DFT results

Q: What does PBEsol on HSE06 geometries give for C on N's site next to interstitial H in h-BN in P63/mmc (at the measured lattice, charge -1, spin 1/2, about C3v symmetry, nucleus: B with 3 N at 1.48 Å and 1 H at 1.55 Å, 1.55 Å from the atom with the most spin) (remark: this charge is never the stable one)?
A: The ¹¹B isotropic HFCC is 55.9 MHz, the b(¹¹B) (A∥ = a + 2b) is 18.6 MHz, the ¹¹B quadrupolar coupling constant CQ is 1.35 MHz and the ∫(ρ↑ − ρ↓) dV over the atom's Voronoi cell is 0.162 electrons.